Compound; Symmetry; Case; Method; Remark; Result
MgZn7S4Se4; P1; neutral Se vacancy (site 2 of 4), 32-atom cell, from the pure elements; DFT-HSE06; doubtful: it includes the strain energy of another functional's geometry; defect formation energy 3.53 eV
CoPtGe2; P21/m; ruthenium substituting for cobalt (Ru_Co), 1/8 substitution; r²SCAN+rVV10; -; average DOS within approximately ±0.4 eV of the Fermi level 0.293 states/eV per atom
Zr6RuTe2; P31m; bromine substituting for tellurium (Br_Te), 1/6 substitution; MS-PBEl; doubtful: it includes the strain energy of another functional's geometry; ΔE_sub 1.98 eV
Rb2K2CdP2; R-3m; -; MACE-MPA-0 (machine-learned potential); -; E_form -0.33 eV per atom